Computed values

binary-encounter-Bethe (BEB) theory on G0W0 levels//ωB97X-D3(BJ) run on gaseous VCl3(OtBu), name: (tert-butoxo)trichlorovanadium (remark: not checked against measurements) finished: peak total electron-impact ionisation cross-section = 26.3 Å², incident electron energy at maximum ionization cross section = 75 eV
r²SCAN run on near-interface Si vacancy in SiO2/Si0.75Ge0.25(001) with the Si0.75Ge0.25 strained to match Si, 5.0 Å into the Si0.75Ge0.25 from interface 1, at a site bonded to 1 Ge + 3 Si, Fermi level at the VBM of Si0.75Ge0.25, against Si (remark: one site in one model; not converged with the cell's size; not checked against measurements) finished: defect formation energy E_f for q = +1 = 3.43 eV, defect formation energy E_f for q = -1 = 3.40 eV
r²SCAN run on extra Ge atom in organosilicate glass (SiCOH) with one methyl group to three Si, charge 0, mean over cells (remark: the glass is a bond-switching model) finished: Bader charge of Ge at the start of migration = 1.06 e, total magnetization at the starting point of the migration path = 0.0 Bohr magnetons, Ge nearest-neighbor distance before migration = 1.57 Å, E_strain(IS) of the amorphous host, migration = 6.46 eV
rev-vdW-DF2 run on SiH3Cl(ads) → SiH2Cl(ads) + H(ads) on Si-terminated CoSi2(111) at a Cp precoverage of 4.0 nm⁻², 1.49 nm² cell (remark: the layer has a lower arrangement that the search missed; the saddle has no imaginary mode on a rigid slab; the surface itself rearranges; the layer rearranges into a lower form than its reference; DFT didn't follow the whole path; the saddle is mainly another motion than the bond's breaking) finished: dTS(Si-H), breaking bond = 1.91 Å, net Bader charge of the adsorbate at the transition state = -0.48 e, ΔE_ZPE‡ for the forward reaction = -0.01 eV
DD-r2SCAN run on monoclinic zirconium dioxide, La–Cl defect pair (LaZr–ClO), in its lowest form at each charge (remark: its two charges lie on unlike sites or axes; not checked against measurements) finished: (+2/0) transition level above the valence band = 0.98 eV, pressure coefficient of ε(+2/0) − EV = -17 meV/GPa, pressure coefficient of the depth of the (+2/0) charge transition level below the conduction band edge = 19 meV/GPa
r2SCAN+rVV10 run on one Si atom on freestanding h-BN monolayer with a V_B defect having its 3 rim sites occupied by substitutional O, where it lands (remark: bonds of the sheet break open) finished: distance from the midplane of the sheet = 1.50 Å, Si Bader charge = 1.34 e, local magnetic moment of Si (PAW sphere) = 0.00 Bohr magnetons, smallest separation between the guest silicon and any oxygen atom of the host sheet = 1.66 Å, smallest separation between the guest silicon and any boron atom of the host sheet = 2.07 Å, maximum atomic displacement Δr_max within the membrane = 2.30 Å
HSE run on gallium nitride (GaN), F–B defect pair (F_i–B_Ga), charge 0, spin 1/2, about Cs symmetry, nucleus: Ga with 4 N at 1.92 to 1.95 Å, 1.92 Å from the atom with the most spin (remark: the isotropic part lacks core polarization) finished: smallest-magnitude principal value of the ⁶⁹Ga hyperfine tensor = -37.4 MHz, ⁶⁹Ga principal hyperfine coupling constant (second largest in magnitude) = -43.9 MHz, principal value of A(⁶⁹Ga) with the greatest magnitude = -46.2 MHz
HSE run on hexagonal lanthana, C at the La position (CLa), net spin 1 μB at charge -2 and 2 μB at charge -3, in a metastable form at charge -2 (remark: one charge is never the lowest (negative U); the same atoms are lower as another defect) finished: (-2/-3) triple acceptor level above the valence band = 3.49 eV, (-2/-3) triple acceptor level below the conduction band = 1.75 eV